Calculated properties

Task: estimate the OFR2 result for Ti3AlC (space group Pm-3m).
Answer: N(E) within ~0.2 eV of EF 0.591 states/eV per atom